DFT results

InScAl3N5 (R3m), +2.4% uniaxial strain along [0001] by GGA-PBEsol → energy relative to the unstrained cell 6.820 meV/atom, uniaxial stress, positive in tension 7.518 GPa
β-GaS, +0.75% uniaxial strain along [0001] by vdW-DF-C09 → energy relative to the unstrained cell 0.127 meV/atom, uniaxial stress, positive in tension 0.269 GPa
Ba2ZnSeO6 (Fm-3m), -1.2% biaxial strain in the (001) plane by PET-MAD-S 1.6+D3(BJ) (machine-learned potential) → energy relative to the unstrained cell 1.886 meV/atom, mean in-plane stress, positive in tension -2.095 GPa
Hg3ZnSTe3 (R3m), +2.4% biaxial strain in the (11-20) plane, other dimensions held by Stillinger-Weber (force field) → energy relative to the unstrained cell 11.71 meV/atom, mean in-plane stress, positive in tension 2.519 GPa
BeHg3S4 (I-42m), +1% biaxial strain in the (001) plane by PET-OMAD-S (machine-learned potential) → energy relative to the unstrained cell 0.864 meV/atom, mean in-plane stress, positive in tension 0.632 GPa
BiGaF6 (R-3), +1% biaxial strain in the (11-20) plane by r²SCAN → energy relative to the unstrained cell 0.551 meV/atom, mean in-plane stress, positive in tension 0.642 GPa
beta-PbO2 (P42/mnm), +1.5% biaxial strain in the (110) plane, other dimensions held by B3LYP → energy relative to the unstrained cell 6.446 meV/atom, mean in-plane stress, positive in tension 4.788 GPa
LiYS2 (I41/amd), +1.6% biaxial strain in the (001) plane by GGA-PBEsol → energy relative to the unstrained cell 5.354 meV/atom, mean in-plane stress, positive in tension 2.601 GPa
Cs2Rb2BeAsP (R3m), +1.5% biaxial strain in the (0001) plane by r2SCAN+D3(BJ)-ATM → energy relative to the unstrained cell 1.837 meV/atom, mean in-plane stress, positive in tension 0.487 GPa
Hf4PtPd (P4/mmm), +2.4% uniaxial strain along [001], other dimensions held by GGA-PBEsol (remark: doubtful) → energy relative to the unstrained cell 5.990 meV/atom
Ga3AlN4 (P-43m), +0.8% biaxial strain in the (001) plane by GFN1-xTB (tight binding) → energy relative to the unstrained cell 0.749 meV/atom, mean in-plane stress, positive in tension 1.153 GPa
ZnAl2O4 spinel, -2.25% uniaxial strain along [110], other dimensions held by rigid-ion Morse (force field) → energy relative to the unstrained cell 5.685 meV/atom, uniaxial stress, positive in tension -8.849 GPa